DFT results

Li2InBi (Fm-3m, No. 225), at 2 GPa | PBEsol | VRH shear modulus G: 22.74 GPa | E_VRH: 58.31 GPa | C11: 78.66 GPa | C12: 27.51 GPa | C44: 21.03 GPa | Poisson's ratio (Voigt–Reuss–Hill average): 0.282
ReMoO6 (P4/mmm) | CHGNet 0.3.0 (machine-learned potential) | VRH shear modulus G: 88.45 GPa | E_VRH: 230.0 GPa | C11: 302.7 GPa | C12: 212.5 GPa | C13: 48.98 GPa | C33: 499.0 GPa